Computed values

vdW-DF-cx gives a 2D form of yttrium chloride (C2/m) (number of layers: 2) an ionization potential of 8.2 eV. r²SCAN predicts that a (010)-oriented AlB$_3$N$_2$P$_2$ surface (Cm) (film thickness 7.6 Å) has an ionization potential of 5.0 eV. vdW-DF2 gives a (100)-oriented matlockite-type SrFCl surface (film thickness 10.4 Å) an ionization potential of 6.7 eV. GGA-PBE gives the (001) surface of AlPO4 (P21) (9.0 Å film) an ionization potential of 7.8 eV. GGA-PBEsol predicts that a (11$\bar{2}$0)-oriented CdZnSeTe surface (R3m) (film thickness 6.5 Å) has an ionization potential of 5.4 eV. GGA-PBEsol predicts that the (11-20) surface of Cd3Se2Te (P3m1) (8.8 Å film) has an ionization potential of 5.5 eV. r²SCAN predicts that a (001)-oriented rutile-type zirconia surface (film thickness 6.5 Å) has an ionization potential of 6.8 eV. GGA-PBEsol gives a (010)-oriented InAl$_2$GaAs$_3$Sb surface (Cm) (film thickness 6.2 Å) an ionization potential of 5.1 eV. PBE0@PBE gives a (110)-oriented magnesium telluride surface (Fm$\bar{3}$m) (film thickness 16.7 Å) an ionization potential of 5.6 eV. DFT-LDA predicts that a (010)-oriented Sc$_2$InY$_2$N$_5$ surface (Immm) (film thickness 9.3 Å) has an ionization potential of 4.0 eV. GGA-PBE predicts that a (110)-oriented ordered Ge$_{0.5}$Si$_{0.5}$O$_2$ surface (C222$_1$) (film thickness 5.1 Å) has an ionization potential of 8.4 eV. WC predicts that a (10$\bar{1}$1)-oriented Hf$_2$P$_2$S surface (P$\bar{3}$m1) (film thickness 6.2 Å) has an ionization potential of 3.8 eV. SCAN gives a (100)-oriented strontium gallium tantalate surface (I4/m) (film thickness 11.1 Å) an ionization potential of 6.1 eV. PBE0@PBE predicts that a 2D form of Sn$_2$GeSi$_3$P$_6$ (remark: doubtful) has an ionization potential of 6.4 eV. DFT-LDA predicts that a 2D form of WSTe (P6$_3$mc) (thickness 1 layer) (remark: doubtful) has an ionization potential of 4.6 eV. B3LYP gives a (100)-oriented ordered Hf$_{0.5}$Ti$_{0.5}$O$_2$ surface (C2/m) (film thickness 12.2 Å) an ionization potential of 6.8 eV.